DFT results

formula	case	theory	remark	result
Cl-passivated Si(001)-2×1	reaction AsH3(g) + Cl* → AsH2* + HCl(g) (exchange with a surface group; the two bonds swap partners) at a surface Si atom, periodic cell with a 2.36 nm² cross section	r²SCAN+rVV10	not checked against measurements	activation barrier (from the adsorbed state) 1.15 eV; transition-state energy (relative to the separated reactants) 1.01 eV; reverse barrier (from the adsorbed products) 0.53 eV
hydroxylated α-cristobalite SiO2(101) with 4.9 single silanols per nm²	reaction O-Hf(C5H5)(NMe2)2* + H → O-Hf(C5H5)(NMe2)* + HNMe2 (ligand's removal by a hydrogen atom; following O-H* + HfCp(NMe2)3 → O-Hf(C5H5)(NMe2)2* + HNMe2; the grafted Hf is bonded to one O of the surface), 1.63 nm² slab cell	ωB97M-V//r²SCAN+rVV10	not checked against measurements; the surface has already gained unpaired spins	activation barrier (from the adsorbed state) 0.24 eV
Cl/Si(001)-(2×1)	reaction P(SiH3)3(g) + Cl* → P(SiH3)2* + SiH3Cl(g) (exchange with a surface group; the two bonds swap partners) at a surface Ge atom next to Ge, 2.36 nm² slab cell	ωB97M-V//r²SCAN+rVV10 with a CCSD(T) cluster correction	not checked against measurements	activation barrier (from the adsorbed state) 0.87 eV; transition-state energy (relative to the separated reactants) 0.48 eV; reverse barrier (from the adsorbed products) 0.83 eV
a-Si3N4 with 4.3 NH2/nm² and 4.3 NH/nm²	reaction [C5H7O2]* + Hf(OiPr)4 → OiPr* + [C5H7O2]Hf(OiPr)3 (Hf(OiPr)4 = tetraisopropoxohafnium) at a full inhibitor layer of acetylacetone (enol) (bound by Hacac + NH2* → C5H7O2* + NH3; 3.4 per nm²), less one molecule per cell,, lateral cell area: 1.16 nm²	HSE06-D3(BJ)//r²SCAN+rVV10	not checked against measurements; crowded by its periodic images; its edge-sharing tetrahedra may be unusually reactive; one patch of a glass that a learned potential made; the slab has a lower form	activation barrier (from the adsorbed state) 3.22 eV